{"formula": "ZnGa5O8", "sg": "#216", "xc": "r²SCAN", "mean Bader basin volume V_Bader of Zn [Å^3]": 11.1, "mean Bader basin volume V_Bader of Ga [Å^3]": 8.0, "mean Bader basin volume V_Bader of O [Å^3]": 12.1}
{"formula": "Lu2CoGa3", "sg": "#164", "xc": "r²SCAN", "mean Bader basin volume V_Bader of Lu [Å^3]": 15.2, "mean Bader basin volume V_Bader of Co [Å^3]": 17.1, "mean Bader basin volume V_Bader of Ga [Å^3]": 20.1}
{"formula": "KTcF8", "sg": "#129", "xc": "r²SCAN", "mean Bader basin volume V_Bader of K [Å^3]": 19.6, "mean Bader basin volume V_Bader of Tc [Å^3]": 7.4, "mean Bader basin volume V_Bader of F [Å^3]": 13.0}
{"formula": "Ba2ZnF6", "sg": "Cmce", "xc": "r²SCAN", "mean Bader basin volume V_Bader of Ba [Å^3]": 22.9, "mean Bader basin volume V_Bader of Zn [Å^3]": 8.5, "mean Bader basin volume V_Bader of F [Å^3]": 13.6}
{"formula": "Sr2BN2F", "sg": "#62", "xc": "r²SCAN", "mean Bader basin volume V_Bader of Sr [Å^3]": 17.5, "mean Bader basin volume V_Bader of B [Å^3]": 3.7, "mean Bader basin volume V_Bader of N [Å^3]": 21.9, "mean Bader basin volume V_Bader of F [Å^3]": 15.8}
{"formula": "La2CoGe", "sg": "#11", "xc": "r²SCAN", "mean Bader basin volume V_Bader of La [Å^3]": 26.4, "mean Bader basin volume V_Bader of Co [Å^3]": 22.4, "mean Bader basin volume V_Bader of Ge [Å^3]": 28.5}
{"formula": "Gd2Mn3Cu9P7", "sg": "#174", "xc": "r²SCAN", "mean Bader basin volume V_Bader of Gd [Å^3]": 16.2, "mean Bader basin volume V_Bader of Mn [Å^3]": 11.1, "mean Bader basin volume V_Bader of Cu [Å^3]": 11.7, "mean Bader basin volume V_Bader of P [Å^3]": 18.2}
{"formula": "C16H12N8Zn", "sg": "#15", "xc": "r2SCAN+rVV10", "mean Bader basin volume V_Bader of Zn [Å^3]": 9.0, "mean Bader basin volume V_Bader of C [Å^3]": 9.9, "mean Bader basin volume V_Bader of N [Å^3]": 17.3, "mean Bader basin volume V_Bader of H [Å^3]": 6.4}
{"formula": "CuAu-I InAlAs2", "xc": "r2SCAN+rVV10", "mean Bader basin volume V_Bader of In [Å^3]": 22.6, "mean Bader basin volume V_Bader of Al [Å^3]": 7.7, "mean Bader basin volume V_Bader of As [Å^3]": 35.3}
{"formula": "SmAuBi2", "sg": "P4/nmm", "xc": "r2SCAN+rVV10", "mean Bader basin volume V_Bader of Sm [Å^3]": 19.7, "mean Bader basin volume V_Bader of Au [Å^3]": 23.5, "mean Bader basin volume V_Bader of Bi [Å^3]": 30.7}
{"formula": "RbTiBr3", "sg": "#2", "xc": "r2SCAN+U+rVV10", "mean Bader basin volume V_Bader of Rb [Å^3]": 29.7, "mean Bader basin volume V_Bader of Ti [Å^3]": 12.2, "mean Bader basin volume V_Bader of Br [Å^3]": 37.4}
{"formula": "Ba2PdAg", "sg": "P4/mmm", "xc": "r²SCAN", "mean Bader basin volume V_Bader of Ba [Å^3]": 28.1, "mean Bader basin volume V_Bader of Pd [Å^3]": 33.1, "mean Bader basin volume V_Bader of Ag [Å^3]": 35.5}
{"formula": "Sr2FeInO5", "sg": "#36", "xc": "r2SCAN+U", "mean Bader basin volume V_Bader of Sr [Å^3]": 15.7, "mean Bader basin volume V_Bader of Fe [Å^3]": 9.2, "mean Bader basin volume V_Bader of In [Å^3]": 12.1, "mean Bader basin volume V_Bader of O [Å^3]": 14.2}
{"formula": "Sc2CrC3", "sg": "Pbam", "xc": "r²SCAN", "mean Bader basin volume V_Bader of Sc [Å^3]": 9.5, "mean Bader basin volume V_Bader of Cr [Å^3]": 9.3, "mean Bader basin volume V_Bader of C [Å^3]": 12.8}
{"formula": "La2IrAgC", "sg": "#123", "xc": "r²SCAN", "mean Bader basin volume V_Bader of La [Å^3]": 22.4, "mean Bader basin volume V_Bader of Ir [Å^3]": 26.5, "mean Bader basin volume V_Bader of Ag [Å^3]": 29.2, "mean Bader basin volume V_Bader of C [Å^3]": 11.9}
{"formula": "ScTa2Fe9", "sg": "#166", "xc": "r²SCAN", "mean Bader basin volume V_Bader of Sc [Å^3]": 10.8, "mean Bader basin volume V_Bader of Ta [Å^3]": 15.7, "mean Bader basin volume V_Bader of Fe [Å^3]": 13.3}
{"formula": "Hf12TiN7", "sg": "#148", "xc": "r²SCAN", "mean Bader basin volume V_Bader of Hf [Å^3]": 17.1, "mean Bader basin volume V_Bader of Ti [Å^3]": 8.4, "mean Bader basin volume V_Bader of N [Å^3]": 11.8}
{"formula": "AlRhSe3", "sg": "#62", "xc": "r²SCAN", "mean Bader basin volume V_Bader of Al [Å^3]": 6.5, "mean Bader basin volume V_Bader of Rh [Å^3]": 15.8, "mean Bader basin volume V_Bader of Se [Å^3]": 31.4}
{"formula": "Sr2MnGeSe5", "sg": "#36", "xc": "r2SCAN+rVV10", "mean Bader basin volume V_Bader of Sr [Å^3]": 19.1, "mean Bader basin volume V_Bader of Mn [Å^3]": 13.6, "mean Bader basin volume V_Bader of Ge [Å^3]": 15.9, "mean Bader basin volume V_Bader of Se [Å^3]": 32.8}
{"formula": "CaPt6CuB2", "sg": "P6/mmm", "xc": "r²SCAN", "mean Bader basin volume V_Bader of Ca [Å^3]": 11.6, "mean Bader basin volume V_Bader of Pt [Å^3]": 18.2, "mean Bader basin volume V_Bader of Cu [Å^3]": 13.7, "mean Bader basin volume V_Bader of B [Å^3]": 5.8}
{"formula": "HfMo3Mn8", "sg": "P3m1", "xc": "r²SCAN", "mean Bader basin volume V_Bader of Hf [Å^3]": 13.9, "mean Bader basin volume V_Bader of Mo [Å^3]": 17.5, "mean Bader basin volume V_Bader of Mn [Å^3]": 13.0}
{"formula": "Y2CoPt4Ga3", "sg": "#115", "xc": "r²SCAN", "mean Bader basin volume V_Bader of Y [Å^3]": 15.3, "mean Bader basin volume V_Bader of Co [Å^3]": 13.1, "mean Bader basin volume V_Bader of Pt [Å^3]": 23.7, "mean Bader basin volume V_Bader of Ga [Å^3]": 13.7}
{"formula": "Cd3O2F2", "sg": "#14", "xc": "r²SCAN", "mean Bader basin volume V_Bader of Cd [Å^3]": 16.4, "mean Bader basin volume V_Bader of O [Å^3]": 14.6, "mean Bader basin volume V_Bader of F [Å^3]": 14.6}
{"formula": "Ca3Mg4Rh4", "sg": "#71", "xc": "r²SCAN", "mean Bader basin volume V_Bader of Ca [Å^3]": 14.3, "mean Bader basin volume V_Bader of Mg [Å^3]": 7.3, "mean Bader basin volume V_Bader of Rh [Å^3]": 38.1}
{"formula": "Gd5Mo2O12", "sg": "#1", "xc": "r2SCAN+U", "mean Bader basin volume V_Bader of Gd [Å^3]": 14.7, "mean Bader basin volume V_Bader of Mo [Å^3]": 9.7, "mean Bader basin volume V_Bader of O [Å^3]": 14.1}
{"formula": "C13H11BrO5", "sg": "#2", "xc": "r2SCAN+rVV10", "mean Bader basin volume V_Bader of C [Å^3]": 9.1, "mean Bader basin volume V_Bader of H [Å^3]": 5.9, "mean Bader basin volume V_Bader of O [Å^3]": 15.2, "mean Bader basin volume V_Bader of Br [Å^3]": 36.8}
{"formula": "AcTiO2N", "sg": "P21", "xc": "r²SCAN", "mean Bader basin volume V_Bader of Ac [Å^3]": 20.0, "mean Bader basin volume V_Bader of Ti [Å^3]": 7.0, "mean Bader basin volume V_Bader of O [Å^3]": 12.3, "mean Bader basin volume V_Bader of N [Å^3]": 12.9}
{"formula": "Na2AgPbF6", "sg": "R3", "xc": "r²SCAN", "mean Bader basin volume V_Bader of Na [Å^3]": 8.3, "mean Bader basin volume V_Bader of Ag [Å^3]": 18.4, "mean Bader basin volume V_Bader of Pb [Å^3]": 19.5, "mean Bader basin volume V_Bader of F [Å^3]": 16.3}
{"formula": "Zr3PtC", "sg": "#63", "xc": "r²SCAN", "mean Bader basin volume V_Bader of Zr [Å^3]": 14.8, "mean Bader basin volume V_Bader of Pt [Å^3]": 29.0, "mean Bader basin volume V_Bader of C [Å^3]": 15.1}
{"formula": "NpPd2Au3", "sg": "Imm2", "xc": "r²SCAN", "mean Bader basin volume V_Bader of Np [Å^3]": 19.9, "mean Bader basin volume V_Bader of Pd [Å^3]": 16.8, "mean Bader basin volume V_Bader of Au [Å^3]": 19.9}
{"formula": "YMo2F11", "sg": "#72", "xc": "r2SCAN+U", "mean Bader basin volume V_Bader of Y [Å^3]": 11.8, "mean Bader basin volume V_Bader of Mo [Å^3]": 10.4, "mean Bader basin volume V_Bader of F [Å^3]": 13.7}
{"formula": "C11H9N3O2", "sg": "#4", "xc": "r2SCAN+rVV10", "mean Bader basin volume V_Bader of C [Å^3]": 9.4, "mean Bader basin volume V_Bader of H [Å^3]": 5.3, "mean Bader basin volume V_Bader of O [Å^3]": 17.1, "mean Bader basin volume V_Bader of N [Å^3]": 14.6}